Simulation summary

Calculations on SrGeCrNbO6 (space group F-43m) with PBE yield an average electron effective mass of 0.40 mₑ.